Simulation summary

* MnO2 (No. 60): r2SCAN+U energy of formation -1.82 eV per atom [expt.: MnO2 (pyrolusite, P42/mnm): formation enthalpy -520 kJ/mol (298 K)]
* RbGe2Br3Cl2 (No. 40): r2SCAN+rVV10 energy of formation -1.07 eV per atom
* K2LiVO4 (No. 12): DFT (PBE) energy of formation -2.27 eV per atom
* SiO2 (I41/amd): r2SCAN meta-GGA energy of formation -3.00 eV per atom [expt.: SiO2 (phase not stated): formation enthalpy -911 kJ/mol (298 K, crystalline)]